Q: What does GGA-PBEsol give for RuIr8 (I4/mmm) (uniaxial strain ∥ [100]: +1.5%)?
A: The density of states within about 0.2 eV of the Fermi energy is 0.852 states/eV per atom, the energy relative to the unstrained structure is 5.796 meV atom⁻¹ and the uniaxial tensile stress (negative in compression) is 8.714 GPa.

Q: What does OFR2 give for NiAg2CuIn2 (P3m1)?
A: The density of states within about 0.2 eV of the Fermi energy is 0.327 states/eV per atom.

Task: estimate the HSE result for TaAg3 (P-6m2).
Answer: density of states within about 0.2 eV of the Fermi energy 0.396 states/eV per atom, average Fermi velocity 6.745 10⁵ m/s, Voigt–Reuss–Hill shear modulus 40.29 GPa, modulus of elasticity (Hill average) 108.4 GPa, elastic stiffness constant C11 196.0 GPa and elastic stiffness constant C12 111.4 GPa

Task: estimate the HSE result for WIrCu4 (F-43m).
Answer: density of states within about 0.2 eV of the Fermi energy 0.439 states/eV per atom

Task: estimate the DFT-LDA result for Ta4Ga3Al (Pmm2) (+1.5% uniaxial strain along [001], other dimensions held).
Answer: density of states within about 0.2 eV of the Fermi energy 0.245 states/eV per atom

Task: estimate the r²SCAN result for B1 scandium monoselenide (ε_biax = -4.5% in the (111) plane).
Answer: density of states within about 0.2 eV of the Fermi energy 0.543 states/eV per atom, average Fermi velocity 6.633 10⁵ m/s, energy relative to the unstrained structure 30.53 meV atom⁻¹ and ⟨σ∥⟩ (tension positive) -5.474 GPa

Q: What does rev-vdW-DF2 give for IrPtPdSi3 (P4mm) (20 GPa)?
A: The density of states within about 0.2 eV of the Fermi energy is 0.486 states/eV per atom.

Task: estimate the DFT-LDA result for MgCuNiIn (F-43m).
Answer: density of states within about 0.2 eV of the Fermi energy 0.354 states/eV per atom and average Fermi velocity 9.049 10⁵ m/s